r2SCAN meta-GGA run on ordered BeSn0.875Ge0.125As2(213) [I-4, No. 82] finished: specific surface energy = 0.94 J/m^2
r2SCAN meta-GGA run on Li2Ba4Cd3P6(043) [Cmcm, No. 63] (remark: perhaps lowered by a distortion) finished: specific surface energy = 0.74 J/m^2
r2SCAN meta-GGA run on Ba(O2)2 [C2/c], (100) surface finished: specific surface energy = 0.25 J/m^2
r2SCAN meta-GGA run on rhodium silicide(011) [Pnma, No. 62] finished: specific surface energy = 1.58 J/m^2
r2SCAN meta-GGA run on ordered ZnTe0.25S0.75(210) [P-43m, No. 215] finished: specific surface energy = 0.71 J/m^2
r²SCAN+rVV10 run on BaBiO2(NO3) [Cm, No. 8], (021) facet (remark: perhaps lowered by a distortion) finished: specific surface energy = 0.62 J/m^2
r2SCAN meta-GGA run on SrIn2As2(0001) [P63/mmc, No. 194] finished: specific surface energy = 0.86 J/m^2
r²SCAN+rVV10 run on La5Bi4Se(011) [Immm, No. 71] finished: specific surface energy = 0.83 J/m^2
r2SCAN meta-GGA run on BaPt5Si2(100) [Immm, No. 71] finished: specific surface energy = 1.14 J/m^2
r2SCAN meta-GGA run on Ti3TaN2 [P21/m], (10-1) surface finished: specific surface energy = 2.71 J/m^2
r2SCAN meta-GGA run on perovskite samarium scandate(121) finished: specific surface energy = 1.37 J/m^2
r2SCAN meta-GGA run on calcium metagermanate(111) [Cmcm, No. 63] finished: specific surface energy = 0.97 J/m^2